When a P_Se center in tetragonal Pd8Zn2Se (P4/mmm) (site fraction 1/4) is calculated with r2SCAN, the unit-cell edge length a is 3.910 angstrom, the unit-cell parameter c is 10.87 angstrom, the doped-site bond distance d_avg, averaged over the 8 nearest neighbours is 2.432 angstrom and the change in cell volume per atom is -0.969 %.
When a Ge_Ga center in tetragonal ordered In0.6Ga0.4N (I-4m2) (site fraction 1/10) is calculated with r2SCAN, the unit-cell edge length a is 3.377 angstrom, the unit-cell parameter c is 24.24 angstrom, the doped-site bond distance d_avg, averaged over the 4 nearest neighbours is 1.910 angstrom and the change in cell volume per atom is 0.259 %.
When a Mo_Sc center (14-fold site) in monoclinic Sc4O (C2/c) (site fraction 1/24) is calculated with r2SCAN, the unit-cell edge length a is 6.361 angstrom, the b is 11.37 angstrom, the unit-cell parameter c is 5.257 angstrom, the doped-site bond distance d_avg, averaged over the 2 nearest neighbours is 2.199 angstrom and the change in cell volume per atom is -2.048 %.
When monoclinic Co2Pt3Ni4 (C2/m) is calculated with r2SCAN, the unit-cell edge length a is 11.02 angstrom, the b is 3.598 angstrom, the unit-cell parameter c is 5.896 angstrom, the density is 14.00 g/cm³, the average nearest-neighbor distance is 2.521 angstrom and the conventional-cell β is 107.9 degrees.